| compound | system | theory | remark | core-level Al 2p3/2 binding energy (from the Fermi level, calibrated to one measured line) [eV] | core-level Al 2p3/2 binding-energy shift (relative to the substrate's own line) [eV] |
|---|---|---|---|---|---|
| adsorbate-free Al (111) facet | surface Al atom (bonded to 9 Al, and to O of the adsorbate; 0.1 Å above the adsorbate-free surface's top heavy atom) beside reacted RuO4 (split into O3Ru (on Al) and O (on Al)), θ = 0.91 nm⁻² | PBEsol ΔSCF on r²SCAN+rVV10 geometries | its lab check passed, but had no case like this; other products may be lower | 73.17 | 0.52 |